Calculated properties

At the HSE06 hybrid DFT level, a (100)-oriented PtAg2 surface [P2/m] (d_slab = 13.9 Å) (remark: doubtful: it includes the strain energy of another functional's geometry) shows a surface energy of 0.95 J m-2. At the DFT (PBEsol) level, the (100) surface of Be2Nd2SiO7 [P-421m] (3.7 Å film) shows an E_vac − E_CBM of 3.50 eV. According to mBEEF, Mg10NiRh11P2 [Cm] has a density of states N(E) averaged over approximately E_F ± 0.4 eV of 0.306 states/eV per atom. At the HSE06 hybrid DFT level, a (11-20)-oriented TiNbAlN surface [P-6m2] (d_slab = 6.0 Å) shows a density of states N(E) averaged over approximately E_F ± 0.2 eV of 0.425 states/eV per atom. At the r²SCAN+rVV10 level, a Co dopant on a Ru site (Co(Ru)) in SrRuIr2Ga4 [R-3m] (1 in every 4 substituted) shows a ΔE_sub of 0.35 eV. At the BEEF-vdW level, a (001)-oriented Hf2N surface [Pnnm] (d_slab = 4.8 Å) (remark: doubtful: it includes the strain energy of another functional's geometry) shows a surface energy of 2.37 J m-2. According to r²SCAN+rVV10, NaLiMnI3Br [P1] has a volume of 36.5 Å3/atom. At the r2SCAN meta-GGA level, NiSb2 [Pa-3] shows a density of states N(E) averaged over approximately E_F ± 0.4 eV of 0.321 states/eV per atom. According to DFT (PBEsol), a Bi dopant on a Cd site (Bi(Cd)) in Ag2CdSiS4 [Pmn21] (1 in every 4 substituted) has a net spin magnetization integrated over the cell of 1 μB and a maximum atom-resolved spin moment of 0.286 μB. According to HSE06 hybrid DFT, an Al dopant on a Ga site (Al(Ga)) in In2Ga2P3As [Fmm2] (1 in every 8 substituted) has a calculated largest eigenvalue gap in the neighborhood of the Fermi level of 1.510 eV and a calculated gap between the highest occupied and lowest unoccupied levels of 1.510 eV. At the HSE06 hybrid DFT level, a (101)-oriented Mn2Co4Ga2C surface [I4/mmm] (d_slab = 16.8 Å) (remark: doubtful: the cells may be in different spin or electronic states, so their differences needn't come from the stated change) shows a density of states N(E) averaged over approximately E_F ± 0.2 eV of 0.157 states/eV per atom and a near-E_F spin polarization of 79.95 %. At the DFT-LDA level, a (10-10)-oriented Zr6CN2 surface [P-31m] (d_slab = 19.6 Å) (remark: doubtful: it includes the strain energy of another functional's geometry) shows a surface energy of 2.19 J m-2. According to DFT (PBEsol), a neutral native U interstitial (U(i)) in rock-salt UAs (32 atoms/cell) has a maximum host-atom displacement Δr_max of 0.254 Å. According to SG4, a (001) surface slab of MoNi2 (t ≈ 11 Å, outermost Ni atoms replaced with Pt) has a density of states N(E) averaged over approximately E_F ± 0.2 eV of 0.864 states/eV per atom. At the PET-OMat-S+D3(BJ) (machine-learned potential) level, Sr2In4O7N [Pma2] (intermediate pair) (remark: doubtful: a label or description may not fit the structure that was computed) shows an energy change ΔE on forming the pair from isolated defects of -0.010 eV. According to r2SCAN meta-GGA, a neutral Mo vacancy (next to 4 Mo and 4 Ta) in Ta5Mo3 [Pmm2] (32-atom cell) has a density of states N(E) averaged over approximately E_F ± 0.4 eV of 0.862 states/eV per atom. According to DFT-LDA, a two-dimensional crystal of Sb6STe8 [Cm] (1-layer slab) has a calculated E_gap of 0.71 eV. According to r2SCAN meta-GGA, a Mo dopant on a Sb site (Mo(Sb)) in Hf4C2SbTe [P-6m2] (1 in every 4 substituted) has a ΔE_sub of 2.69 eV. At the r2SCAN meta-GGA level, a (010)-oriented Mn6Rh5Pd surface [Cmmm] (d_slab = 19.1 Å) shows a density of states N(E) averaged over approximately E_F ± 0.2 eV of 0.698 states/eV per atom, a near-E_F spin polarization of 52.05 % and a maximum atom-resolved spin moment of 4.250 μB. According to PET-MAD-S 1.6 (machine-learned potential), Pb4GeTe5 [I4] (remark: without LO-TO splitting) has a highest phonon wavenumber at q = 0 (without LO–TO splitting) of 142 cm^-1. At the r2SCAN meta-GGA level, a neutral Ga antisite on the Al site (Ga(Al)) (next to 2 Al and 10 Ga) in Ga7Al3 [P-1] (supercell of 30 atoms, under gallium-rich conditions) shows a defect formation enthalpy ΔH_f of 0.47 eV. According to SevenNet-l3i5 (machine-learned potential), Ti4NbGa3 [I4/mcm] (remark: without LO-TO splitting) has a highest phonon wavenumber at q = 0 (without LO–TO splitting) of 307 cm^-1. At the r2SCAN meta-GGA level, a neutral Ga vacancy (V(Ga)) (site 3 of 3) in Ga3Al5Sb8 [R3m] (48 atoms per supercell, pure elements as reference) (remark: doubtful) shows a defect formation enthalpy ΔH_f of 2.74 eV. At the HSE06 hybrid DFT level, a (001)-oriented InGaTe3 surface [P21/c] (d_slab = 5.5 Å) shows an E_vac − E_CBM of 3.75 eV. At the r²SCAN+rVV10 level, Pb2Bi2AsPO10 [P1] shows a volume of 15.1 Å3/atom. At the HSE06 hybrid DFT level, a (110)-oriented TiMo2Al surface [F-43m] (d_slab = 4.4 Å) shows a density of states N(E) averaged over approximately E_F ± 0.2 eV of 0.842 states/eV per atom. According to HSE06 hybrid DFT, GaAlSTeSe [P1] has a calculated E_gap of 2.95 eV. At the DFT-LDA level, the (100) surface of In4GaAs5 [I-4] (19.0 Å film) shows an E_vac − E_VBM of 4.66 eV. According to mBEEF, Ir substituting for Hf in HfS3 [P21/m] (12.5% Ir) has a net spin magnetization integrated over the cell of 0.999 μB and a maximum atom-resolved spin moment of 0.330 μB. According to HSE06 hybrid DFT, a P dopant on a Se site (P(Se)) in La2Se3 [R-3c] (x_P = 16.7%) has a unit cell dimension a of 7.628 Å, a unit-cell parameter c of 19.96 Å, an avg. dopant–NN distance (4 neighbors) of 3.008 Å and a relative change in mean atomic volume of -0.211 %. According to r²SCAN+D3(BJ), a neutral N antisite on the Zn site (N(Zn)) (4-fold site) in Zn2GeSiN4 [Pm] (32 atoms/cell) has a net spin magnetization integrated over the cell of 1 μB and a maximum atom-resolved spin moment of 0.412 μB. According to HSE06 hybrid DFT, a sheet of WO2F2 [Cc] (1 layer) has an E_vac − E_CBM of 6.52 eV.